Simulation summary

Calculations on Si-substituted Pca2₁ HfO2, 6.25% of cation sites ((111) film at -1% biaxial strain, one quasi-random Hf30Si2O64 cell, uniform polarization reversal with the polar and spacer layers swapping roles) with r²SCAN+rVV10 (remark: this method missed its lab check; another path to the same state is lower; real films switch at far lower fields) yield a forward-switching intrinsic Ec, from the steepest gradient of the energy–polarization path of 8.9 MV/cm and an Ec,int from the path's maximum slope, backward direction of 8.9 MV/cm.
Calculations on the reaction O-H* + HfCl4 → O-HfCl3* + HCl at a full inhibitor layer of acetylacetone (enol) (bound by Hacac + OH* → C5H7O2* + H2O; 3.3 per nm²) on amorphous HfO2 film surface with an areal OH density of 6.7/nm² (1.19 nm² cell) with r²SCAN+rVV10 (remark: one patch of a glass that a learned potential made) yield a Bader atomic charge of the Hf atom taking part in the reaction, at the transition state of 2.57 e and a Bader atomic charge of the Cl atom taking part in the reaction, at the transition state of -0.73 e.
With PBEsol ΔSCF on r²SCAN geometries, we obtain for C on O's site next to Ga on In's site in bixbyite In2O3 (space group Ia-3) (charge +2, on the In site with 6 O at 2.13 to 2.23 Å, atom: Ga with 3 O at 1.87 to 1.89 Å and 1 C at 1.90 Å, part of the defect) (remark: such values missed their lab check, which had only other elements; less sure, as charge may have moved towards the hole) a Ga 2p binding energy minus that of gallium substituting for indium in charge state 0 of 0.81 eV.
With r²SCAN ΔSCF on r²SCAN+rVV10 geometries, we obtain for an O atom (bonded to 3 Pt of the surface) of the adsorbed product of the step RuO4 → RuO3* + O* on bare Pt(111) (coverage 0.94 per nm²) (remark: its lab check passed, but had no case like this; the program warned about the relaxation's electronic state; the product may have lower forms) an O 1s binding energy (referenced to the Fermi level, calibrated to one measured line) of 529.89 eV.
Calculations on an adlayer of CHC on Ni/Si-terminated NiSi(111) (1.16 nm² cell) with rev-vdW-DF2 (remark: the surface itself rearranges) yield a work function at a coverage of 10.4 per nm² of 3.40 eV and an average net Bader charge on each adsorbate at 10.4 nm^-2 of -1.37 e.
Calculations on an O atom (neighbours Ga at 1.84 Å (which has 4 O), Zn at 1.95 Å (4 O), In at 2.07 Å (5 O)) in non-crystalline InGaZnO4 (defect-free, quenched sample 2, 1 eV broadening, energy scale calibrated to ZnO's measured peak) with r²SCAN with half a core hole (remark: such values missed their lab check; a learned potential made the glass) yield a photon energy at which the O K-edge absorption cross section first reaches 0.25 Mb of 531.83 eV, a center of gravity of the O K-edge absorption from 528 to 548 eV of 539.11 eV, an O K-edge XAS peak position (1st of 4 peaks) of 535.5 eV, an O K-edge XAS peak position (peak 2 of 4) of 538.4 eV, a photon energy at the 3rd of 4 O K-edge absorption maxima of 543.7 eV and a position of the 4th of 4 absorption peaks at the O K edge of 546.9 eV.
With r²SCAN with HSE06 band edges, we obtain for C(i) in hexagonal La2O3 (space group P-3m1, #164) (remark: r2SCAN misplaces the host's 4f levels; a lower state may be missing; the host's gap may be too narrow) a transition level ε(4+/0) measured from the VBM of 2.83 eV and a transition level ε(4+/0) measured down from the CBM of 2.46 eV.
Calculations on an anatase TiO2 supercell of 12 formula units with 1 Ti replaced by Ca and 1 O vacancy (lowest arrangement found, stress-free, space group Cm, the ideal anatase cell's axes a ≤ b) with DFT-LDA (remark: the same calculation in r2SCAN+rVV10 missed its lab check) yield a soft-mode wavenumber along a of 276 1/cm, an ω_soft (E ∥ b) of 134 1/cm, a soft-mode wavenumber along c of 329 1/cm, a relative contribution of the soft mode to the lattice dielectric constant along a of 0.31, a soft-mode fraction of the ionic dielectric constant along b of 0.22 and a soft-mode fraction of the ionic dielectric constant along c of 0.36.
With r²SCAN+rVV10, we obtain for polar Pca2₁ Hf0.5Zr0.5O2 containing Sc on 6.25% of cation sites together with compensating O-site vacancies on 1.56% of O sites ((111) film at -1% biaxial strain, one quasi-random Hf15Zr15Sc2O63 cell, lowest unconstrained path found for polarization reversal in 32 formula units) a transition-state volume per cation of 33.69 Å³ and a computed VBM–CBM gap (at the transition state) of 4.21 eV.
Calculations on oxygen vacancy in amorphous In–Ga–Zn–O (In:Ga:Zn = 1:3:2) (168-atom sample no. 1, Fermi level at the conduction band minimum, against ½O2) with DD-PBE0 (remark: a learned potential made the glass; not checked against measurements; corrected for the glass's own relaxation) yield a formation energy at the most stable site in charge state +2 of 3.58 eV.
With r²SCAN-D4//ωB97X-D3(BJ), we obtain for the unimolecular decomposition of AlOF2(g) to AlOF(g) and F(g) (remark: not checked against measurements) a bond strength (BDE, 0 K) of 5.02 eV.
With rev-vdW-DF2, we obtain for Co(C2H5)Cl adsorbed on the Co(0001) surface a net atoms-in-molecules (AIM) charge of the adsorbate of -0.39 e, a work function change upon adsorption at one adsorbate per 0.85 nm² of -0.54 eV and a maximum harmonic vibrational wavenumber of the adsorbate of 2979 1/cm.
Calculations on the recoil ejection of Mo from the surface of bare Mo(211) surface (kick along the outward normal to the Mo atom, which has 8 Mo-Mo bonds to the surface and is outermost, 0.97 nm² cell at 0 K) with r²SCAN+rVV10 on r²SCAN geometries (remark: the same calculation in r2SCAN missed its lab check on differences between elements' cohesive energies) yield an unrelaxed binding energy of Mo (cost of removal as a neutral atom, all atoms fixed) of 7.21 eV.
With optB88-vdW//rev-vdW-DF2, we obtain for cyclo-[CH2CH2CH2CHCH] on Si-terminated CoSi2(111) (remark: the same calculation in rev-vdW-DF2 missed its lab check on binding energies) a Gibbs free energy change on adsorption (harmonic) at 200 °C and 10 Pa of 0.63 eV, a Gibbs free energy change on adsorption (harmonic) at 300 °C and 10 Pa of 0.91 eV and a Gibbs free energy change on adsorption (harmonic) at 400 °C and 10 Pa of 1.18 eV.
Calculations on the reaction O-H* + MoOF4 → O-MoOF3* + HF on hydroxylated m-ZrO2(-111) with 4.5 bridging OH/nm² (1.33 nm² cell) with rev-vdW-DF2//r²SCAN+rVV10 (remark: r2SCAN+rVV10 missed its lab check on barriers; a lower path may exist; includes a rearrangement of the surface) yield an activation energy Ea referenced to the adsorbed state of 0.75 eV.
With r2SCAN meta-GGA, we obtain for Ru(Ti) in TiB2 (space group P6/mmm, #191) (rich limits set by the pure elements or spontaneous vacancies, ignoring other compounds) (remark: not checked against measurements; may not be converged with the cell's size) an E_sol(Ru), Ti-rich, μ_Ru = E_bulk(Ru) of 4.09 eV and an E_sol(Ru), B-rich, μ_Ru = E_bulk(Ru) of 0.72 eV.